DFT results

r2SCAN predicts that a monoclinic CaSr2Ge2N2(11-1) slab (P2_1/m) has a surface energy of 0.79 J/m².

r2SCAN+rVV10 gives a rhombohedral IrKSe2(10-14) slab (R-3m) a surface energy of 0.67 J/m².

r2SCAN gives a tetragonal Zr3Si2(201) slab (P4/mbm) a surface energy of 1.96 J/m².

r2SCAN predicts that a tetragonal Ni4SiB(221) slab (P4/nbm) (spin-restricted) has a surface energy of 2.26 J/m².

r2SCAN+rVV10 predicts that a tetragonal Cu3GeS4(103) slab (I-42m) has a surface energy of 0.75 J/m².

r2SCAN+rVV10 gives a tetragonal MnBiCa2Se4(102) slab (P4/mmm) a surface energy of 0.55 J/m².

r2SCAN+rVV10 gives an orthorhombic NbTe3(010) slab (Cmcm) a surface energy of 0.25 J/m².

r2SCAN gives an orthorhombic Ta3Ag5F20(100) slab (Cmm2) a surface energy of 0.15 J/m².

r2SCAN+U predicts that a spinel Rh2MnO4(100) slab has a surface energy of 1.60 J/m².

r2SCAN predicts that a cubic TlAuTi(210) slab (F-43m) has a surface energy of 1.18 J/m².

r2SCAN+rVV10 predicts that a cubic Ho4Sb3(310) slab (I-43d) has a surface energy of 1.19 J/m².

r2SCAN predicts that a tetragonal Al4PtPd3(103) slab (I4/mmm) has a surface energy of 1.46 J/m².

r2SCAN predicts that an elpasolite-type FeLiK2F6(110) slab (Fm-3m) has a surface energy of 0.49 J/m².

r2SCAN+U gives a monoclinic NiCd2O4(110) slab (C2/m) (spin-restricted) a surface energy of 1.17 J/m².

r2SCAN gives the (011) surface of NiGe4As2 (Pnma) (no spin) a surface energy of 0.56 J/m².

r2SCAN gives a rhombohedral Nb6Zr(40-41) slab (R-3) a surface energy of 2.18 J/m².

r2SCAN+rVV10 predicts that a rhombohedral Ga8Sr4Ge15(3-1-21) slab (R3) (remark: may be polar) has a surface energy of 0.97 J/m².

r2SCAN+rVV10 predicts that a trigonal MoWSeS3(11-20) slab (P3m1) has a surface energy of 2.08 J/m².

r2SCAN+rVV10 gives the (100) surface of Bi2O3 (Pbca) a surface energy of 0.34 J/m².

r2SCAN gives an orthorhombic Pb3Ac(151) slab (Cmcm) a surface energy of 0.59 J/m².

r2SCAN predicts that a rhombohedral GaIrSi6(01-18) slab (R-3m) has a surface energy of 1.36 J/m².

r2SCAN gives a tetragonal Rh3NiNd2Ge4(103) slab (P-4m2) (spin-restricted) a surface energy of 1.25 J/m².

r2SCAN+rVV10 predicts that the (10-1) surface of SrAs2 (P21/c) has a surface energy of 0.71 J/m².

r2SCAN gives a monoclinic ZnMgSi2N4(100) slab (P2_1) a surface energy of 2.32 J/m².

r2SCAN gives the (001) surface of ThCr2Si2-type TlCo2S2 (I4/mmm) a surface energy of 0.20 J/m².

r2SCAN+rVV10 gives a triclinic Re2PS4I2(001) slab (P-1) a surface energy of 0.11 J/m².

r2SCAN gives a tetragonal Al12Zn2CdNi3(112) slab (I4_1/amd) (spin-restricted) a surface energy of 1.26 J/m².

r2SCAN gives a rhombohedral Al4Na11KF24(0001) slab (R3) a surface energy of 0.49 J/m².

r2SCAN predicts that the (210) surface of AgSe (Pa-3) has a surface energy of 0.37 J/m².

r2SCAN+rVV10 gives a trigonal In2TlI3(10-12) slab (P-3m1) a surface energy of 0.24 J/m².

r2SCAN gives a triclinic Ti2Al2BiAgY2O12(001) slab (P1) a surface energy of 1.24 J/m².

r2SCAN predicts that a monoclinic Ag2AsS3(001) slab (Cm) has a surface energy of 0.19 J/m².